DFT results

Q: What does ωB97M-V//r²SCAN+rVV10 give for GaEt3 adsorbed on bare Si(100), with buckled dimers (p(2×2)) (coverage 0.85 per nm², reacted: split into GaC4H10 (on Si) and C2H5 (on Si), 1 Ga-C bond opened) (remark: the same calculation in r2SCAN+rVV10 missed its lab check; other products may be lower)?
A: The reactive adsorption energy E$_{ads}$ vs. gas-phase adsorbate (more negative = stronger binding) is -3.28 eV.

Q: What does r²SCAN+rVV10 give for XeF2 adsorbed on bare Ru(0001) (coverage 0.99 per nm², reacted: split into Xe (on Ru) and 2 × F (on Ru), 2 Xe-F bonds opened) (remark: this method missed its lab check)?
A: The reactive adsorption energy E$_{ads}$ vs. gas-phase adsorbate (more negative = stronger binding) is -5.58 eV.

Q: What does ωB97M-V//r²SCAN+rVV10 give for H$_{2}$S adsorbed on the bare a-HfO$_{2}$ surface (a = amorphous) (coverage 0.84 per nm², reacted: split into SH (on Hf) and H (on O), 1 S-H bond opened) (remark: not checked against measurements; one small patch, and a learned potential made the glass; other products may be lower)?
A: The reactive adsorption energy E$_{ads}$ vs. gas-phase adsorbate (more negative = stronger binding) is -2.16 eV.

Q: What does HSE06-D3//r²SCAN+rVV10 give for XeF$_{2}$/Si$_{0.5}$Ge$_{0.5}$(100)-p(2×2), bare surface, buckled dimers (coverage 0.82 per nm², reacted: split into Xe (unbound) and 2 × F (on Si), 2 Xe-F bonds opened) (remark: the same calculation in r2SCAN+rVV10 missed its lab check; one random arrangement of the alloy)?
A: The reactive adsorption energy E$_{ads}$ vs. gas-phase adsorbate (more negative = stronger binding) is -8.05 eV.

Task: estimate the r²SCAN+rVV10 result for CF$_{2}$ adsorbed on the clean MgO(100) surface (coverage 0.71 per nm², reacted: split into CO (with O from the surface, on Mg) and 2 × F (on Mg), 2 C-F bonds opened) (remark: not checked against measurements; other products may be lower).
Answer: reactive adsorption energy E$_{ads}$ vs. gas-phase adsorbate (more negative = stronger binding) -3.83 eV

Q: What does rev-vdW-DF2//r²SCAN+rVV10 give for NO adsorbed on H-terminated 4H-SiC(0001), with one H on each top Si atom (coverage 1.02 per nm², reacted: NOH (with H from the surface, on Si)) (remark: not checked against measurements; other products may be lower)?
A: The reactive adsorption energy E$_{ads}$ vs. gas-phase adsorbate (more negative = stronger binding) is -1.19 eV.

Task: estimate the ωB97M-V//r²SCAN+rVV10 result for HCOOH on amorphous SiO$_{2}$ with 4.1 Si-CH$_{3}$ groups/nm² (coverage 0.69 per nm², reacted: C2H5O2 (with CH3 from the surface, on Si)) (remark: not checked against measurements; one small patch, and a learned potential made the glass; other products may be lower).
Answer: reactive adsorption energy E$_{ads}$ vs. gas-phase adsorbate (more negative = stronger binding) -1.26 eV

Q: What does RPBE-D3//r²SCAN+rVV10 give for SiI$_{4}$ adsorbed on OH-terminated amorphous Al$_{2}$O$_{3}$ (7.2 OH nm⁻²) (coverage 0.90 per nm², reacted: split into SiI3 (on O) and I (unbound), 1 I-Si bond opened) (remark: not checked against measurements; one small patch, and a learned potential made the glass; the surface is metastable, as it has a lower form; other products may be lower)?
A: The reactive adsorption energy E$_{ads}$ vs. gas-phase adsorbate (more negative = stronger binding) is -1.64 eV.

Task: estimate the rev-vdW-DF2 result for RuO$_{4}$ on a (2×1)-O overlayer at threefold hollows on Mo(110), θ_O = 1/2 ML (coverage 0.89 per nm², reacted: split into RuO3 (on Mo) and O (on Mo), 1 Ru-O bond opened) (remark: not checked against measurements; other products may be lower).
Answer: reactive adsorption energy E$_{ads}$ vs. gas-phase adsorbate (more negative = stronger binding) -6.13 eV

Q: What does rev-vdW-DF2 give for XeF$_{2}$ adsorbed on TiN(111) terminated by a complete O layer on the sites of the next N layer (coverage 1.08 per nm², reacted: split into Xe (unbound) and 2 × F (on Ti), 2 Xe-F bonds opened) (remark: not checked against measurements; an idealized termination; other products may be lower)?
A: The reactive adsorption energy E$_{ads}$ vs. gas-phase adsorbate (more negative = stronger binding) is -6.49 eV.

Task: estimate the rev-vdW-DF2//r²SCAN+rVV10 result for atomic S on β-Si$_{3}$N$_{4}$(0001) with NH$_{2}$ and NH groups at 6.0 and 6.0 per nm² respectively (coverage 0.67 per nm², reacted: NSH2 (with NH2 from the surface, on Si)) (remark: not checked against measurements; other products may be lower).
Answer: reactive adsorption energy E$_{ads}$ vs. gas-phase adsorbate (more negative = stronger binding) -2.22 eV

Task: estimate the HSE06-D3//r²SCAN+rVV10 result for Si2Cl6 adsorbed on fluorinated wurtzite ZnO(10-10), with 11.9 F per nm² (coverage 0.75 per nm², reacted: split into Si2Cl4 (on F and O) and 2 × Cl (on Zn), 2 Si-Cl bonds opened) (remark: not checked against measurements; the surface is metastable, as it has a lower form; other products may be lower).
Answer: reactive adsorption energy E$_{ads}$ vs. gas-phase adsorbate (more negative = stronger binding) -1.98 eV

Task: estimate the RPBE result for B$_{2}$H$_{6}$(ads) on clean Co(0001) (coverage 1.19 per nm², reacted: split into B2H5 (on Co) and H (on Co), 2 B-H bonds opened) (remark: the same calculation in r2SCAN+rVV10 missed its lab check).
Answer: reactive adsorption energy E$_{ads}$ vs. gas-phase adsorbate (more negative = stronger binding) -1.32 eV

Task: estimate the ωB97M-V//r²SCAN+rVV10 result for HF on the bare (111) surface of bixbyite Y$_{2}$O$_{3}$ (coverage 0.52 per nm², reacted: split into F (on Y) and H (on O), 1 F-H bond opened) (remark: not checked against measurements).
Answer: reactive adsorption energy E$_{ads}$ vs. gas-phase adsorbate (more negative = stronger binding) -3.18 eV

Task: estimate the RPBE-D3//r²SCAN+rVV10 result for InMe3 adsorbed on Ge(100)-(2×1), with one H on each dimer atom (coverage 0.78 per nm², reacted: split into InC2H6 (on Ge) and CH3 (on Ge), 1 In-C bond opened) (remark: not checked against measurements; other products may be lower).
Answer: reactive adsorption energy E$_{ads}$ vs. gas-phase adsorbate (more negative = stronger binding) -0.80 eV

Q: What does RPBE-D3//r²SCAN+rVV10 give for Hf(OtBu)4 adsorbed on hydroxylated anatase TiO2(001), with 4.7 terminal OH per nm² (coverage 0.39 per nm², reacted: HfC16H37O4 (with H from the surface, on O)) (remark: not checked against measurements; the real surface's reconstruction is left out; other products may be lower)?
A: The reactive adsorption energy E$_{ads}$ vs. gas-phase adsorbate (more negative = stronger binding) is -1.62 eV.